DFT results

| crystal | symmetry | theory | remark | bulk modulus [GPa] |
|---|---|---|---|---|
| tetratantalum hafnium pentacarbide (HfTa₄C₅) | #166 | MACE-MPA-0 (machine-learned potential) | - | 365 |
| CoNiCu | #44 | EAM (force field) | - | 162 |
| Pb₃SiSn₄ | #8 | PET-OMat-S (machine-learned potential) | - | 32 |
| PtZnSn₂ | #164 | PET-MAD-S 1.6 (machine-learned potential) | - | 74 |
| WSiC₂ | #156 | PBE | - | 223 |
| Ge₃C | #187 | PET-OMat-S (machine-learned potential) | - | 61 |
| ordered Si₁.₅Ge₀.₅C | #119 | MACE-MPA-0 (machine-learned potential) | - | 144 |
| MnFeAlGaF₁₀ | #8 | SevenNet-l3i5 (machine-learned potential) | - | 84 |
| Pt₄O₄Se₃S | #156 | rVV10 | - | 84 |
| TiMoN₂ | #174 | PET-OMat-S (machine-learned potential) | - | 284 |
| ordered In₀.₇₅Ga₀.₂₅N | #215 | SevenNet-l3i5 (machine-learned potential) | - | 138 |
| ordered Sn₀.₂₅Si₀.₇₅ | #12 | LDA | - | 80 |
| ordered GaAs₀.₂₅P₀.₇₅ | #215 | PET-OMAD-S (machine-learned potential) | - | 74 |
| Hg₂ZnSeTe₂ | #44 | PET-MAD-S 1.6 (machine-learned potential) | - | 45 |
| In₆P₃SbAs₂ | #157 | r2SCAN+rVV10 | - | 62 |
| In₄GaAlAs₆ | #8 | PET-OMAD-S (machine-learned potential) | - | 57 |
| B6N3AsP2 | P31m | GFN1-xTB (tight binding) | - | 211 |
| ordered InAs₀.₅P₀.₅ | #115 | PBE+D3(BJ) | - | 59 |
| In₂AlBO₆ | #155 | PBE | - | 136 |
| Fe₃PtNi₂ | #65 | EAM (force field) | - | 160 |
| Cd4Zn4Se3Te5 | Pm | MACE-MPA-0 (machine-learned potential) | - | 42 |
| zinc metastannate (ZnSnO₃) | #12 | MACE-MPA-0+D3(BJ) (machine-learned potential) | - | 128 |
| GeSi3C3Sn | P3m1 | PBE | - | 130 |
| ordered Sc₀.₅In₀.₅N | #12 | PBE | - | 178 |
| ordered Sb₂Se₁.₅Te₁.₅ | #12 | PET-OMat-S+D3(BJ) (machine-learned potential) | - | 39 |
| MnFePt₆ | #225 | PET-OMat-S (machine-learned potential) | not the ground state | 204 |
| ordered CdSn₀.₅Ge₀.₅O₃ | #146 | MACE-MPA-0 (machine-learned potential) | - | 153 |
| ordered PbTe₀.₇₅Se₀.₂₅ | #221 | GFN1-xTB (tight binding) | - | 95 |
| Co2Cu | P-3m1 | EAM (force field) | - | 156 |
| Ga₆P₃SbAs₂ | #5 | r2SCAN | - | 75 |
| Si3GeSn2 | P3m1 | GFN1-xTB (tight binding) | - | 66 |
| Cs₂CaHgF₆ | #225 | PW91 | - | 53 |